DFT results

Se (No. 152), at 4.5 GPa; DFT (r2SCAN); calculated bandgap: 0.46 eV [expt.: Se (grey (trigonal), P3121) at ambient pressure: band gap = 1.8 eV]
HgZnS2 (No. 8), +1.6% biaxial strain in the (001) plane; HSE06@PBE; calculated bandgap: 1.45 eV
In4P2AsSb (No. 160); PBEsol+D3; calculated bandgap: 0.00 eV
CaCNi3 (No. 221); r2SCAN+rVV10; calculated bandgap: 0.00 eV
Ge3Si3N8 (No. 6), -1.5% uniaxial strain along [100]; HSE06@PBE; calculated bandgap: 4.57 eV
In3P2As (No. 156), -1% biaxial strain in the (0001) plane; DFT (r2SCAN); calculated bandgap: 0.81 eV
Ga2SeS, atomically thin sheet; DFT (r2SCAN); calculated bandgap: 2.64 eV
Ni5Zn4Ga (No. 83), -3.6% uniaxial strain along [001], other dimensions held; DFT (LDA); calculated bandgap: 0.00 eV
LaScAl2O6 (Imm2), at 3 GPa; PBE0; calculated bandgap: 6.25 eV
YGa4AlN6 (No. 156); DFT (LDA); calculated bandgap: 1.71 eV
VTi3Si2Ge2 (No. 6), -1.2% biaxial strain in the (010) plane; DFT (r2SCAN); calculated bandgap: 0.00 eV
GaB3N2P2 (No. 44), +0.8% biaxial strain in the (010) plane; DFT (LDA); calculated bandgap: 1.35 eV
RbBa2PCl2 (No. 187), on the lattice of CsBa2PCl2; TPSS; calculated bandgap: 1.50 eV
AlPO4 (P21), +3% biaxial strain in the (010) plane; HSE06@PBE; calculated bandgap: 7.15 eV [expt.: unstrained AlPO4 (phase not stated): optical gap = 8.1 eV]
In2Ga3As5 (I-4m2), +0.75% uniaxial strain along [110]; DFT (PBEsol); calculated bandgap: 0.00 eV [expt.: Ga0.6In0.4As (alloy, F-43m): band gap = 0.9 eV (polycrystal, direct, n-type, extrapolated to 0 K, optical absorption)]
zinc-blende ZnSe (No. 216); GW (G₀W₀@PBE); calculated bandgap: 1.85 eV [expt.: band gap = 2.82 eV]
A15 Cr3Si, +2% biaxial strain in the (110) plane; LDA (VWN); calculated bandgap: 0.00 eV [expt.: unstrained Cr3Si (A15, Pm-3n): band gap = 0 eV (metallic, no gap)]
Si2CGe (No. 160), +1.6% biaxial strain in the (0001) plane, other dimensions held; DFT (PBE); calculated bandgap: 0.00 eV
GaBP2 (No. 24); HSE06@PBE; calculated bandgap: 1.60 eV
Zr2AgCuSi4 (No. 115), +1% uniaxial strain along [110]; DFT (LDA); calculated bandgap: 0.00 eV
La3FeAl2O9 (P4/mmm), at 12 GPa; DFT (PBEsol); calculated bandgap: 0.00 eV
rutile-type NiF2; DFT (PBE) (remark: doubtful); calculated bandgap: 1.33 eV [expt.: band gap = 9.0 eV]
ScBi2AlO6 (No. 146); DFT (r2SCAN); calculated bandgap: 3.35 eV
PdO (No. 225); hybrid DFT (HSE06); calculated bandgap: 0.00 eV [expt.: PdO (phase not stated): band gap = 0.8 eV (approximate, p-type)]